DFT results

formula; symmetry; system; method; result
monoclinic Rh5CrV2; Cm; -; PET-OMat-S (machine-learned potential); "GH 101.7 GPa; VRH Young's modulus 261.6 GPa; ω_max(Γ) of the simulation cell 266.2 cm⁻¹; ΔE relative to the Amm2 ordered structure (100% unlike pairs) 31.23 meV per atom; Poisson's ratio from the Hill-averaged bulk and shear moduli 0.286; speed of sound (longitudinal, polycrystalline) 5.764 km s⁻¹"
rhombohedral Pb2HgCa4; R-3m; -; SevenNet-l3i5 (machine-learned potential); "GH 11.80 GPa; VRH Young's modulus 31.34 GPa; C11 47.13 GPa; C12 23.74 GPa; C13 20.54 GPa; C33 48.99 GPa"
tetragonal WTa4C4; I4/m; -; MACE-MPA-0 (machine-learned potential); "GH 155.7 GPa; VRH Young's modulus 398.9 GPa; C11 488.7 GPa; C12 190.0 GPa; C13 182.4 GPa; C33 672.3 GPa"
tetragonal ordered BiSb2O4Br0.5Cl0.5; I4/mmm; -; SevenNet-l3i5 (machine-learned potential); "GH 23.64 GPa; VRH Young's modulus 61.88 GPa; C11 164.1 GPa; C12 31.87 GPa; C13 20.15 GPa; C33 64.28 GPa"
Ta8AlP3; P422; -; SevenNet-l3i5 (machine-learned potential); "GH 69.70 GPa; VRH Young's modulus 188.6 GPa; C11 302.3 GPa; C12 172.0 GPa; C13 181.3 GPa; C33 255.0 GPa"
monoclinic ordered In0.6Ga0.4P0.2As0.8; Cm; -; PET-OMAD-S (machine-learned potential); "GH 29.44 GPa; VRH Young's modulus 75.68 GPa; Poisson's ratio from the Hill-averaged bulk and shear moduli 0.285; empirically predicted hardness HV 4.446 GPa; speed of sound (longitudinal, polycrystalline) 4.285 km s⁻¹; vt (polycrystal) 2.350 km s⁻¹"
Ga6P4SbAs; C222; -; PET-OMAD-S (machine-learned potential); "GH 40.25 GPa; VRH Young's modulus 101.5 GPa; Poisson's ratio from the Hill-averaged bulk and shear moduli 0.262; empirically predicted hardness HV 6.078 GPa; speed of sound (longitudinal, polycrystalline) 5.151 km s⁻¹; vt (polycrystal) 2.927 km s⁻¹"
Ta4AlGe; I422; -; PET-OMAD-S (machine-learned potential); "GH 91.89 GPa; VRH Young's modulus 236.4 GPa; C11 271.4 GPa; C12 158.5 GPa; C13 128.2 GPa; C33 287.6 GPa"
monoclinic Bi2Cu4CoNi5; Cm; -; MACE-MPA-0 (machine-learned potential); "GH 26.25 GPa; VRH Young's modulus 72.61 GPa; Poisson's ratio from the Hill-averaged bulk and shear moduli 0.383; speed of sound (longitudinal, polycrystalline) 3.692 km s⁻¹; vt (polycrystal) 1.608 km s⁻¹; θD from the mean sound velocity 224.5 K"
rhombohedral V2Mo2C3; R3m; -; PET-OMAD-S (machine-learned potential); "GH 117.0 GPa; VRH Young's modulus 307.4 GPa; C11 454.5 GPa; C12 159.4 GPa; C13 199.3 GPa; C33 451.2 GPa"
orthorhombic TaGa2SbO8; Cmmm; at 6 GPa; r²SCAN; "GH 117.2 GPa; VRH Young's modulus 304.6 GPa; Poisson's ratio from the Hill-averaged bulk and shear moduli 0.300; speed of sound (longitudinal, polycrystalline) 7.417 km s⁻¹; vt (polycrystal) 3.965 km s⁻¹"
orthorhombic AuRhMg4; Cmmm; -; PET-OMat-S (machine-learned potential); "GH 20.60 GPa; VRH Young's modulus 55.58 GPa; Poisson's ratio from the Hill-averaged bulk and shear moduli 0.349; speed of sound (longitudinal, polycrystalline) 3.829 km s⁻¹; vt (polycrystal) 1.844 km s⁻¹; θD from the mean sound velocity 234.9 K"
tetragonal AlFe5Mn2; I4/mmm; -; MACE-MPA-0 (machine-learned potential); "GH 71.91 GPa; VRH Young's modulus 184.4 GPa; C11 281.3 GPa; C12 25.21 GPa; C13 127.4 GPa; C33 154.8 GPa"
CrVO4-type gallium orthophosphate; -; -; PBEsol; "GH 75.67 GPa; VRH Young's modulus 185.8 GPa; Poisson's ratio from the Hill-averaged bulk and shear moduli 0.228; speed of sound (longitudinal, polycrystalline) 6.992 km s⁻¹; vt (polycrystal) 4.151 km s⁻¹"
trigonal Hg3Mg3S4Se2; P3m1; -; PET-OMAD-S (machine-learned potential); "GH 14.09 GPa; VRH Young's modulus 38.83 GPa; C11 73.45 GPa; C12 47.86 GPa; C13 37.45 GPa; C33 83.42 GPa"
orthorhombic GaAlCuTe4; P222; -; SevenNet-0 (machine-learned potential); "GH 9.21 GPa; VRH Young's modulus 25.15 GPa; Poisson's ratio from the Hill-averaged bulk and shear moduli 0.365; speed of sound (longitudinal, polycrystalline) 2.876 km s⁻¹; vt (polycrystal) 1.326 km s⁻¹; θD from the mean sound velocity 142.6 K"
hexagonal BiAu; P63/mmc; -; PET-OMat-S (machine-learned potential); "GH 5.83 GPa; VRH Young's modulus 17.02 GPa; C11 75.51 GPa; C12 74.55 GPa; C13 60.79 GPa; C33 111.0 GPa"
cubic Pd3W; Pm-3n; -; EAM (force field); "GH 36.58 GPa; VRH Young's modulus 103.3 GPa; C11 318.9 GPa; C12 132.6 GPa; C44 17.22 GPa; Poisson's ratio from the Hill-averaged bulk and shear moduli 0.412"
rhombohedral In7P5Sb2; R3m; -; SevenNet-0 (machine-learned potential); "GH 15.63 GPa; VRH Young's modulus 41.88 GPa; C11 67.90 GPa; C12 31.29 GPa; C13 30.04 GPa; C33 74.16 GPa"
trigonal VTiZr2S8; P-3m1; -; rev-vdW-DF2; "GH 28.49 GPa; VRH Young's modulus 68.95 GPa; C11 137.0 GPa; C12 29.38 GPa; C13 11.03 GPa; C33 42.08 GPa"
tetragonal PtPd2Co2; I4mm; -; PET-OMat-S (machine-learned potential); "GH 74.09 GPa; VRH Young's modulus 196.1 GPa; C11 319.6 GPa; C12 96.30 GPa; C13 149.6 GPa; C33 237.6 GPa"
tetragonal carbon diselenide; P42/mnm; at 0.5 GPa; PET-OMAD-S+D3(BJ) (machine-learned potential); "GH 1.52 GPa; VRH Young's modulus 4.32 GPa; C11 10.49 GPa; C12 7.77 GPa; C13 11.42 GPa; C33 18.36 GPa"
hexagonal AuAgK2Te2; P-6m2; -; HSE06; "GH 15.21 GPa; VRH Young's modulus 38.46 GPa; C11 79.05 GPa; C12 37.39 GPa; C13 9.07 GPa; C33 25.95 GPa"
triclinic LuY3S4Te2; P-1; P-1 atomic arrangement with 43% mixed pairs; PET-OMAD-S+D3(BJ) (machine-learned potential); "GH 23.65 GPa; VRH Young's modulus 60.73 GPa; ω_max(Γ) of the simulation cell 341.2 cm⁻¹; energy relative to the ordered C2 structure 1.198 meV per atom; Poisson's ratio from the Hill-averaged bulk and shear moduli 0.284; speed of sound (longitudinal, polycrystalline) 3.968 km s⁻¹"
cubic CdBa2SeO6; Fm-3m; -; r²SCAN; "GH 67.14 GPa; VRH Young's modulus 171.9 GPa; C11 216.6 GPa; C12 87.32 GPa; C44 68.87 GPa"
rhombohedral NbAu3S3Se; R3m; same cell size and shape as Ag3NbS3Se; PET-OMat-S (machine-learned potential); "GH 15.78 GPa; VRH Young's modulus 40.19 GPa; C11 49.51 GPa; C12 18.14 GPa; C13 21.05 GPa; C33 46.22 GPa"
trigonal B6NP4As; P3m1; -; PET-MAD-S 1.6 (machine-learned potential); "GH 119.4 GPa; VRH Young's modulus 290.9 GPa; C11 325.0 GPa; C12 134.5 GPa; C13 37.43 GPa; C33 484.4 GPa"
rhombohedral ordered AuAl0.5Ga0.5O2; R-3m; same cell size and shape as Ag2AlGaO4; r²SCAN; "GH 69.37 GPa; VRH Young's modulus 185.8 GPa; C11 309.0 GPa; C12 111.8 GPa; C13 107.6 GPa"
orthorhombic ordered PbGe0.4Sn0.6; Imm2; -; PET-MAD-S 1.6 (machine-learned potential); "GH 13.59 GPa; VRH Young's modulus 36.61 GPa; Poisson's ratio from the Hill-averaged bulk and shear moduli 0.347; speed of sound (longitudinal, polycrystalline) 2.851 km s⁻¹; vt (polycrystal) 1.381 km s⁻¹; θD from the mean sound velocity 140.2 K"
tetragonal calcium thiogallate; I422; -; MACE-MPA-0 (machine-learned potential); "GH 20.46 GPa; VRH Young's modulus 52.50 GPa; C11 50.21 GPa; C12 36.93 GPa; C13 18.43 GPa; C33 127.6 GPa"
hexagonal PbAuLa; P63mc; -; PBEsol; "GH 35.91 GPa; VRH Young's modulus 92.27 GPa; C11 130.2 GPa; C12 72.05 GPa; C13 42.26 GPa; C33 91.26 GPa"
orthorhombic Al4NiPtAgCu; Pmmm; -; PET-OMat-S (machine-learned potential); "GH 39.00 GPa; VRH Young's modulus 106.9 GPa; Poisson's ratio from the Hill-averaged bulk and shear moduli 0.371; speed of sound (longitudinal, polycrystalline) 4.902 km s⁻¹; vt (polycrystal) 2.221 km s⁻¹; θD from the mean sound velocity 309.4 K"